First-principles data

crystal & space group & case & method & remark & magnetic moment [μB per atom] \\
\hline
NiSn₂F₆ & #147 & - & rVV10 & - & 0.22 \\
BiIr₂O₆ & #162 & - & hybrid DFT (HSE06) & not the ground state & 0.33 \\
MnTa2F12 & P-1 & sheet, 2 layers & r²SCAN+rVV10 & - & 0.33 \\
Fe2AgAl3 & P4/mmm & (110) surface, 8.1 Å film & hybrid DFT (HSE06) & - & 0.80 \\
SmSeO₃Cl & #62 & - & HLE17 & - & 0.83 \\
(112̄0)-oriented GaNiTlF₆ surface & #149 & thickness t = 7.8 Å & hybrid DFT (HSE06) & - & 0.22 \\
Mn3Fe & I4/mmm & (100) surface, 5.2 Å film & DFT-PBEsol & doubtful & 0.69 \\
Mn3Au4 & I4/mmm & - & AM05 & not the ground state & 1.61 \\
VIrAl2 & Fm-3m & - & r²SCAN-L & - & 0.68 \\
NdAgSn & P63mc & - & DFT-PBEsol & - & 1.08 \\
(101)-oriented Au₃TiMg₂ surface & #123 & thickness t = 6.0 Å & optB86b-vdW+SOC & - & 0.16 \\
Pt₂MnO₆ & #162 & - & rev-vdW-DF2 & - & 0.33 \\
(110)-oriented PdCo₂Sc₃ surface & #123 & thickness t = 4.4 Å & BEEF-vdW & - & 0.03 \\
Ni₂Co₃Ir & #156 & - & PBEsol+SOC & - & 1.09 \\
Sc₃Se & - & film, in (001) orientation,, thickness of about 8 Å, with substitution of the outermost Sc by Er & DFT-PBEsol & - & 0.57 \\
CoNiCu4 & Cm & - & hybrid DFT (HSE06) & - & 0.48 \\
(001)-oriented AuCo₈ surface & #139 & thickness t = 3.5 Å & HISS & doubtful: the cells may be in different spin or electronic states, so their differences needn't come from the stated change & 1.83 \\
Co₂V₂O₇ (cobalt pyrovanadate) & #12 & (110) surface, thickness t = 9.8 Å & r²SCAN+rVV10 & - & 0.55 \\
CoO8Cl2 & R-3 & - & mBEEF & - & 0.27 \\
(001)-oriented Ni₅Pt₂Co₂ surface & #12 & thickness t = 10.8 Å & DFT-PBEsol & - & 0.89 \\
Mn₂PuSi₂ & #139 & - & OFR2 & - & 1.66 \\
GdHg & Pm-3m & (110) surface, 7.8 Å film & hybrid DFT (HSE06) & - & 3.94 \\
CrSCl (chromium sulfide chloride) & #59 & two-dimensional crystal, number of layers: 1 & HLE17 & - & 1.00 \\
Sc2TaCo3 & P4/mmm & - & optPBE-vdW & - & 0.26 \\
Hf2IrSi2 & - & (100) film, about 8 Å thick (on the ordered crystal's own axes), with Co for the outermost Ir & DFT (r2SCAN) & - & 0.09 \\
(110)-oriented Mn₃P surface & #82 & thickness t = 12.4 Å & DFT (r2SCAN) & - & 2.46 \\
HgTi & - & film, in (101) orientation,, roughly 14 angstroms thick & WC & - & 0.45 \\
PtMn₃S₈ & #166 & - & hybrid DFT (HSE06) & - & 0.75 \\
MnNi2Ga3 & P4/mmm & - & hybrid DFT (HSE06) & - & 0.57 \\
(101)-oriented Al₂Co₃Mn surface & #123 & thickness t = 5.4 Å & hybrid DFT (HSE06) & - & 1.37 \\
Y2Co3Ge & P63/mmc & (10-10) surface, 9.0 Å film & HSE12s & - & 0.75 \\
AlIrFeNb & #216 & - & r²SCAN+rVV10 & - & 0.25 \\